Calculated properties

Crystal	Space group	Method	Remark	Result
Au3AsSe4	P-43m	MACE-MPA-0 (machine-learned potential)	-	arithmetic mean of the Voigt and Reuss shear moduli 2.51 GPa; Hill-averaged Young's modulus 7.41 GPa; elastic modulus C11 55.91 GPa; elastic modulus C12 51.27 GPa; elastic modulus C44 2.65 GPa; Voigt-Reuss-Hill Poisson ratio ν_VRH 0.477
Ti3Pt2NiSi3	Imm2	PET-OMat-S (machine-learned potential)	-	arithmetic mean of the Voigt and Reuss shear moduli 77.26 GPa; Hill-averaged Young's modulus 199.4 GPa; Voigt-Reuss-Hill Poisson ratio ν_VRH 0.291; longitudinal wave velocity of the polycrystalline aggregate 5.832 km s⁻¹; speed of sound (shear waves, polycrystal) 3.169 km s⁻¹; Debye temperature derived from elastic moduli 415.7 K
MnFe2Ge3	Cmmm, #65	HSE06	doubtful	arithmetic mean of the Voigt and Reuss shear moduli 58.34 GPa; Hill-averaged Young's modulus 142.7 GPa; Voigt-Reuss-Hill Poisson ratio ν_VRH 0.223; longitudinal wave velocity of the polycrystalline aggregate 4.992 km s⁻¹; speed of sound (shear waves, polycrystal) 2.980 km s⁻¹; Debye temperature derived from elastic moduli 388.1 K
Bi2S2Se	Pnnm	PET-OMAD-S+D3(BJ) (machine-learned potential)	-	arithmetic mean of the Voigt and Reuss shear moduli 15.15 GPa; Hill-averaged Young's modulus 39.58 GPa; Voigt-Reuss-Hill Poisson ratio ν_VRH 0.306; longitudinal wave velocity of the polycrystalline aggregate 2.832 km s⁻¹; speed of sound (shear waves, polycrystal) 1.497 km s⁻¹; Debye temperature derived from elastic moduli 164.9 K
Sr3SnSe	Pm-3m, #221	PET-OMat-S (machine-learned potential)	-	arithmetic mean of the Voigt and Reuss shear moduli 14.57 GPa; Hill-averaged Young's modulus 36.83 GPa; elastic modulus C11 67.40 GPa; elastic modulus C12 5.26 GPa; elastic modulus C44 8.30 GPa; Voigt-Reuss-Hill Poisson ratio ν_VRH 0.264
Nd2Cu2Cd	Immm, #71	PET-OMat-S (machine-learned potential)	-	arithmetic mean of the Voigt and Reuss shear moduli 19.69 GPa; Hill-averaged Young's modulus 53.26 GPa; Voigt-Reuss-Hill Poisson ratio ν_VRH 0.352; longitudinal wave velocity of the polycrystalline aggregate 3.348 km s⁻¹; speed of sound (shear waves, polycrystal) 1.598 km s⁻¹; Debye temperature derived from elastic moduli 188.9 K
Ga3Al2As2Sb3	I-4m2, #119	MACE-MPA-0 (machine-learned potential)	-	arithmetic mean of the Voigt and Reuss shear moduli 27.61 GPa; Hill-averaged Young's modulus 70.78 GPa; elastic modulus C11 96.33 GPa; elastic modulus C12 21.98 GPa; elastic modulus C13 42.98 GPa; elastic modulus C33 77.56 GPa
ZrTi3Pt4In2Sb2	C2, #5	PET-OMat-S (machine-learned potential)	-	arithmetic mean of the Voigt and Reuss shear moduli 57.12 GPa; Hill-averaged Young's modulus 150.1 GPa; Voigt-Reuss-Hill Poisson ratio ν_VRH 0.314; longitudinal wave velocity of the polycrystalline aggregate 4.588 km s⁻¹; speed of sound (shear waves, polycrystal) 2.390 km s⁻¹; Debye temperature derived from elastic moduli 290.5 K